According to rev-vdW-DF2 with HSE06 band edges, a vanadium atom occupying a tellurium lattice site in α-tellurium(IV) oxide (P4$_{1}$2$_{1}$2) (chemical potentials referenced to the elemental phases) (remark: not checked against measurements) has a formation energy with Fermi level in mid gap of -3.53 eV and a most stable charge with Fermi level in mid gap of 1 e.
At the ωB97M-V/C-PCM//B3LYP-D4 level, acid hydrolysis of the Si–Ge bond in the SiGe cluster model Si(GeH$_{3}$)$_{2}$(OH)-GeH$_{3}$ by aqueous H$_{3}$O⁺ (3 additional explicit water molecules, 1 M etchant, associative pathway, not the lowest path found) (remark: this method missed its lab check; probably too high, as the hydronium must stay beside the bond; ωB97M-V's barriers for Ge and SiGe are far above those from measured etch rates) shows a Gibbs energy barrier at 25 °C (largest rise from the reactants or any minimum reached first) of 163.0 kJ/mol.
According to DFT-r2SCAN, interstitial Pt in NbN (P-6m2) (remark: not checked against measurements; it pushes an atom of N off its site) has a solution energy (against bulk Pt) of 11.40 eV.
At the ωB97M-V//ωB97X-D3(BJ) level, the complex between the products AlH(CH$_{2}$)(CH$_{3}$) and OH of the gas-phase AlH(CH$_{3}$)$_{2}$ + O abstraction reaction (triplet electronic state) (remark: not checked against measurements) shows an enthalpy at 298 K relative to the separated reactants of -226.6 kJ/mol.